DFT results

- Mg5PdIn2 (space group I4/mmm, #139), -0.5% biaxial strain in the (001) plane: CHGNet 0.3.0 (machine-learned potential) V/N 20.4 Å^3/atom
- Rh7In (space group Fm-3m, #225): r2SCAN+SOC V/N 14.3 Å^3/atom
- MgZn2SeTe2 (space group P3m1, #156): PET-OMAD-S (machine-learned potential) V/N 27.6 Å^3/atom
- Pd9AgBi2 (space group P4/mmm, #123), at 6 GPa: HSE06 V/N 16.0 Å^3/atom
- BeO2 (space group Pa-3): r2SCAN V/N 6.5 Å^3/atom
- Ru4CoIr7 (space group C2, #5), -3.6% uniaxial strain along [010]: CHGNet 0.3.0 (machine-learned potential) V/N 13.9 Å^3/atom
- Sn2C13Si (space group P3m1): PET-OMat-S (machine-learned potential) V/N 9.4 Å^3/atom
- TiNbRu4Co2 (space group Pmm2, #25): r2SCAN V/N 13.4 Å^3/atom
- CdSnZn2Te4 (space group I-4, #82): AM05 V/N 34.3 Å^3/atom
- Pb3SnS4 (space group C2/c, #15), -1% uniaxial strain along [001]: r2SCAN V/N 26.1 Å^3/atom
- AuAgPd6In4 (space group P3m1, #156): MACE-MPA-0 (machine-learned potential) V/N 17.7 Å^3/atom
- PbMn2F6 (space group P-31m, #162), spins ferromagnetic: SCAN+rVV10 V/N 15.1 Å^3/atom
- Cs2HfCl4Br2 (space group C2/m, #12): PET-OMat-S (machine-learned potential) V/N 35.9 Å^3/atom
- V5MoRu4 (space group P4/mmm): r2SCAN V/N 13.5 Å^3/atom
- Al3PAs2 (space group P-3m1, #164): r2SCAN V/N 17.4 Å^3/atom
- Ba5SrTi4O14 (space group Amm2, #38), -0.5% uniaxial strain along [001]: CHGNet 0.3.0 (machine-learned potential) V/N 14.5 Å^3/atom